corundum (Al<sub>2</sub>O<sub>3</sub>), interstitial Al, total magnetic moment 0 μB for q = +3 and 1 μB for q = +2 / HISS (remark: one charge is never the lowest (negative U); from an extrapolated curve; such barriers missed their lab check, and real ones can be far lower) / classical electron-capture energy barrier from the crossing of the configuration-coordinate curves, initial charge +3 0.22 eV / nonradiative electron capture barrier in the Marcus approximation, charge state +3 before capture 0.19 eV / Marcus barrier height for hole trapping at the defect with charge +2 1.41 eV
monoclinic ZrO<sub>2</sub> (P2<sub>1</sub>/c), interstitial O, total magnetic moment 1 μB for q = +1 and 0 μB for q = 0 / DFT-r2SCAN (remark: one charge is never the lowest (negative U); one vibration describes it poorly; the host also self-traps holes; from an extrapolated curve; such barriers missed their lab check, and real ones can be far lower) / classical barrier to hole trapping by the defect in charge state 0, from configuration-coordinate curves 0.18 eV / Marcus barrier height for hole trapping at the defect with charge 0 0.18 eV
monoclinic HfO<sub>2</sub> (P2<sub>1</sub>/c), Lu-for-Hf substitution adjacent to an In-for-Hf substitution, total magnetic moment 0 μB for q = 0 and 1 μB for q = -1 / DD-r²SCAN (remark: one charge is never the lowest (negative U); the carrier changes its orbital on the way; one vibration describes it poorly; the host also self-traps holes; such barriers missed their lab check, and real ones can be far lower) / classical barrier to hole trapping by the defect in charge state -1, from configuration-coordinate curves 0.43 eV
3C-SiC (F-43m), Al-for-Si substitution, total magnetic moment 1 μB for q = 0 and 0 μB for q = -1 / HISS (remark: such barriers missed their lab check, and real ones can be far lower) / classical electron-capture energy barrier from the crossing of the configuration-coordinate curves, initial charge 0 1.10 eV